r²SCAN predicts that thortveitite-type Lu$_2$Si$_2$O$_7$ (ε$_{biax}$ = -1.5% in the (100) plane) (remark: without LO-TO splitting) has a top zone-centre optical mode of 1101 cm^-1.